Computed values

crystal & system & theory & d_min(N_ads-Y_surf) [Å] & d_min(Zr_ads-O_surf) [Å] & largest change in Zr-N bond length on adsorption [Å] & largest change in C-N bond length on adsorption [Å] & largest change in C-H bond length on adsorption [Å] \\
\hline
Zr(NMe2)4 adsorbed on fluorinated bixbyite Y2O3(111), with 3.1 bridging F per nm² & coverage 0.52 per nm², intact & r²SCAN+rVV10 & 2.58 & 2.19 & 0.153 & 0.021 & 0.016 \\